Calculated properties

Q: What does r2SCAN+rVV10 give for tetragonal (P42/nmc) HfO2 with Ca on 3.12% of the cation sites and compensating vacancies on 1.56% of the O sites (clamped to the polar phase's (001) plane at -3% biaxial strain, in its own lowest orientation, one quasi-random Hf31CaO63 cell) (remark: this method missed its lab check)?
A: The energy relative to the polar Pca21 film is 30.2 meV per formula unit.